Computed values

At the r2SCAN+rVV10 level, Pn-3m Cu2O(110) on Imma Zn2SnO4(010) [spinel (110)] shows a work per unit area to separate the interface into two free surfaces of 1.50 J m-2, a shortest film–substrate distance of 1.97 angstrom and an interfacial dipole energy of -0.57 eV.
At the r2SCAN+rVV10 level, tetragonal Ga2AsP(100) [zincblende (110)] covered by tetragonal BaTiO3(110) shows a work per unit area to separate the interface into two free surfaces of 1.30 J m-2 and a shortest film–substrate distance of 1.96 angstrom.
At the r2SCAN+rVV10 level, B2 HoMg(110) covered by orthorhombic FeAl6(001) shows a work per unit area to separate the interface into two free surfaces of 2.55 J m-2, a shortest film–substrate distance of 2.69 angstrom and a V_CPD of 0.18 eV.
According to r2SCAN+rVV10, PuBr3-type DyCl3(001) covered by trigonal Te(10-10) has a work per unit area to separate the interface into two free surfaces of 0.16 J m-2, a shortest film–substrate distance of 3.47 angstrom and an interfacial dipole energy of 0.03 eV.
At the r2SCAN+rVV10 level, trigonal ZrSe2(0001) covered by cubic BeSe(110) shows a work per unit area to separate the interface into two free surfaces of 0.21 J m-2, a shortest film–substrate distance of 3.42 angstrom and an interfacial dipole energy of -0.09 eV.
At the r2SCAN+rVV10 level, monoclinic HfS3(001) covered by rhombohedral MgB9N(10-11) shows a work per unit area to separate the interface into two free surfaces of 1.38 J m-2, a shortest film–substrate distance of 1.89 angstrom and an interfacial dipole energy of -0.22 eV.
At the r2SCAN+rVV10 level, tetragonal Cu2ZnSiTe4(001) covered by tetragonal TiAl(001) (remark: this method failed a lab check: work of separation) shows a work per unit area to separate the interface into two free surfaces of 3.19 J m-2.
At the r2SCAN+rVV10 level, P42/n Zr3Si(110) on Im-3m W(110) shows a work per unit area to separate the interface into two free surfaces of 4.69 J m-2, a shortest film–substrate distance of 2.45 angstrom and a V_CPD of -1.39 eV.
At the r2SCAN+rVV10 level, cubic CoSi2(111) covered by cubic LuPd(110) shows a work per unit area to separate the interface into two free surfaces of 3.21 J m-2, a shortest film–substrate distance of 2.44 angstrom and a V_CPD of -1.64 eV.
According to r2SCAN+rVV10, orthorhombic Sb2S3(100) covered by cubic La2O3(110) has a work per unit area to separate the interface into two free surfaces of 0.63 J m-2, a shortest film–substrate distance of 2.01 angstrom and an interfacial dipole energy of -1.89 eV.
At the r2SCAN+rVV10 level, Ti(0001) on BN(110) (zinc blende structure) (remark: this method failed its lab check) shows a reversible work per unit area to separate the interface into two free surfaces of 3.65 J m-2, a metal–substrate work of adhesion Wa (not exceeding 2σ_metal) of 3.65 J m-2 and a Young–Dupré contact angle of 59 °.
At the r2SCAN+rVV10 level, trirutile ZnSb2O6(100) covered by tetragonal LaOCl(001) shows a work per unit area to separate the interface into two free surfaces of 0.53 J m-2, a shortest film–substrate distance of 2.30 angstrom and an interfacial dipole energy of -0.35 eV.
At the r2SCAN+rVV10 level, Ag(111)/Ni2B(101) (CuAl2 type) shows a reversible work per unit area to separate the interface into two free surfaces of 2.83 J m-2, a metal–substrate work of adhesion Wa (not exceeding 2σ_metal) of 2.48 J m-2, a Young–Dupré contact angle of 0 ° and a separation between the metal and substrate slabs of 2.00 angstrom.
According to r2SCAN+rVV10, CuAu(101)/N-ended TaN(10−12) (tungsten carbide structure) has a reversible work per unit area to separate the interface into two free surfaces of 1.55 J m-2, a metal–substrate work of adhesion Wa (not exceeding 2σ_metal) of 1.55 J m-2, a Young–Dupré contact angle of 84 ° and a separation between the metal and substrate slabs of 1.87 angstrom.
According to r2SCAN+rVV10, hexagonal InGaO3(11-20) covered by cubic CoAl(110) (remark: this method failed a lab check: work of separation) has a work per unit area to separate the interface into two free surfaces of 1.96 J m-2.
At the r2SCAN+rVV10 level, Ru(0001) on Ta-ended Ta2N(10−11) (ε-Fe2N structure) (remark: this method failed its lab check) shows a reversible work per unit area to separate the interface into two free surfaces of 5.22 J m-2, a metal–substrate work of adhesion Wa (not exceeding 2σ_metal) of 5.22 J m-2 and a Young–Dupré contact angle of 52 °.
At the r2SCAN+rVV10 level, orthorhombic Rb2S3(010) covered by trigonal CaSb2O6(10-12) shows a work per unit area to separate the interface into two free surfaces of 0.69 J m-2, a shortest film–substrate distance of 2.56 angstrom and an interfacial dipole energy of 1.91 eV.
At the r2SCAN+rVV10 level, tetragonal SrNb4O6(001) covered by MAX-phase Ti2AlN(0001) shows a work per unit area to separate the interface into two free surfaces of 2.31 J m-2, a shortest film–substrate distance of 2.08 angstrom and a V_CPD of 1.93 eV.
At the r2SCAN+rVV10 level, body-centered tetragonal In(001) covered by cubic HfN(100) shows a work per unit area to separate the interface into two free surfaces of 1.31 J m-2, a shortest film–substrate distance of 2.56 angstrom and a V_CPD of -1.67 eV.
At the r2SCAN+rVV10 level, cubic ScPd3(100) covered by B2 YAg(100) shows a work per unit area to separate the interface into two free surfaces of 3.81 J m-2, a shortest film–substrate distance of 2.54 angstrom and a V_CPD of -1.30 eV.
According to r2SCAN+rVV10, Hf(0001)/CaF2(111) (fluorite type) (remark: this method failed a lab check: a work of adhesion's change between two substrates) has a reversible work per unit area to separate the interface into two free surfaces of 0.69 J m-2, a metal–substrate work of adhesion Wa (not exceeding 2σ_metal) of 0.69 J m-2 and a Young–Dupré contact angle of 133 °.
According to r2SCAN+rVV10, cubic GaSb(110) covered by tetragonal CdZnTe2(100) [zincblende (110)] has a reversible work per unit area to separate the interface into two free surfaces of 1.04 J m-2, a shortest cross-interface distance d_min of 2.60 angstrom and a dipole at the interface of 0.09 eV.
At the r2SCAN+rVV10 level, tetragonal Zn3P2(101) covered by β-Mg2Si(111) shows a work per unit area to separate the interface into two free surfaces of 1.04 J m-2, a shortest film–substrate distance of 2.41 angstrom and an interfacial dipole energy of -1.24 eV.
At the r2SCAN+rVV10 level, I-43d Bi4Si3O12(110) on P4/nmm CaHI(001) shows a work per unit area to separate the interface into two free surfaces of 0.22 J m-2, a shortest film–substrate distance of 2.12 angstrom and an interfacial dipole energy of -0.65 eV.
At the r2SCAN+rVV10 level, ferroelectric orthorhombic ZrO2(100) covered by orthorhombic Nb3B4(001) (remark: this method failed a lab check: work of separation) shows a work per unit area to separate the interface into two free surfaces of 2.62 J m-2.
At the r2SCAN+rVV10 level, half-Heusler YPtSb(110) covered by cubic LaH2(110) (remark: this method failed a lab check: work of separation) shows a work per unit area to separate the interface into two free surfaces of 1.36 J m-2.
At the r2SCAN+rVV10 level, TiO2(101) (P42/mnm) covered by trigonal MgO2H2(0001) shows a work per unit area to separate the interface into two free surfaces of 0.33 J m-2, a shortest film–substrate distance of 1.87 angstrom and an interfacial dipole energy of -0.28 eV.
According to r2SCAN+rVV10, orthorhombic PbO(100) covered by cubic BAs(110) has a work per unit area to separate the interface into two free surfaces of 0.27 J m-2, a shortest film–substrate distance of 3.48 angstrom and an interfacial dipole energy of 0.22 eV.
According to r2SCAN+rVV10, hexagonal CdS(11-20) covered by cubic CoSi(100) (remark: this method failed a lab check: work of separation) has a work per unit area to separate the interface into two free surfaces of 1.09 J m-2.
According to r2SCAN+rVV10, rhombohedral YOF(0001) covered by monoclinic Y2Si2O7(110) has a work per unit area to separate the interface into two free surfaces of 1.16 J m-2, a shortest film–substrate distance of 2.18 angstrom and an interfacial dipole energy of -0.07 eV.
According to r2SCAN+rVV10, trigonal BaMg2Sb2(0001) covered by hexagonal Cr2AlC(0001) (remark: this method failed a lab check: work of separation) has a work per unit area to separate the interface into two free surfaces of 2.40 J m-2.
According to r2SCAN+rVV10, orthorhombic NiFe2O4(100) [spinel (110)] covered by fluorite ThO2(110) has a work per unit area to separate the interface into two free surfaces of 1.66 J m-2, a shortest film–substrate distance of 1.92 angstrom and an interfacial dipole energy of -1.99 eV.